Task: estimate the PBEsol result for CsCuC2 (P42/mmc) (+1.5% uniaxial strain along [110]).
Answer: strain energy 0.081 meV atom⁻¹ and uniaxial stress (tension positive) 0.061 GPa

Task: estimate the PET-OMat-S (machine-learned potential) result for HfAl5 (Cmmm, No. 65) (+1% uniaxial strain along [001]).
Answer: strain energy 0.602 meV atom⁻¹ and uniaxial stress (tension positive) 1.161 GPa